First-principles data

Ti6Ni16Ge7 (Fm-3m) by r2SCAN meta-GGA -> atomic volume 12.4 Å³ per atom
BaAu3In3 intermetallic (Pmmn) by r2SCAN+rVV10 -> atomic volume 23.7 Å³ per atom
Na2Zn2S3 (sodium zinc sulfide) (C2/c) by r2SCAN+rVV10 -> atomic volume 20.0 Å³ per atom
double perovskite LiBa2ReO6 (Fm-3m) by r2SCAN meta-GGA -> atomic volume 13.4 Å³ per atom